Computed values

SiO2 (space group Ibam) was studied in DD-r2SCANH, where its theoretical maximum gap around the Fermi energy equals 10.24 eV and its theoretical energy of the lowest unoccupied state relative to the highest occupied state equals 10.24 eV. Experiment gives SiO2 (amorphous) a band gap of 8.9 eV (approximate).
Within HSE, a Fe_Ti center in TiZrSeTe3 (space group Pm, No. 6) (x_Fe = 25%) is found to have a net magnetic moment of the simulation cell (spin only) of 4.948 μB and a largest on-site spin moment of 3.818 μB.
Within PBEsol+DMFT, a Te_Co^× center in CoTeBr (space group Pmmn, No. 59) (24-site supercell) is found to have a maximum dynamically screened moment of a d shell in the paramagnetic state of 0.273 μB and a largest instantaneous d-electron local moment of 1.393 μB.
Within LDA, Hf2Se3 (010) (space group C2/c, No. 15) (11.1 Å thick film) (remark: doubtful: it includes the strain energy of another functional's geometry) is found to have a surface formation energy of 0.80 J m⁻².